We ran RPBE on rescaled rev-vdW-DF2 geometries on one bromine atom incorporated on the silicon sublattice in the outermost plane of the silicon-terminated (011) face of IrSi (axes b < a < c, Br relaxes off the site) (remark: the same calculation in rev-vdW-DF2 missed its lab check on pure metals; reference state: a whole plane shifted sideways, so it may depend on the slab's size) and found that its E_seg (vs. equivalent site 4.5 Å deep, negative when this site is preferred) is -3.09 eV.
When the aqueous conversion of [Cu(C3H2O4)2(H2O)]²⁻ (square pyramidal, doublet, ligand bound by 4 carboxyl O) to [Cu(C3H2O4)2(H2O)2]²⁻ (square pyramidal, doublet, ligand bound by 3 carboxyl O) (balanced by liquid water; ligand, in any protonation state: malonate) is calculated with LC-ωPBE-D3(BJ)/SMD//B3LYP-D4 with no outer waters (remark: not checked against measurements), the standard free energy change ΔG° at 25 °C is 27.3 kJ/mol.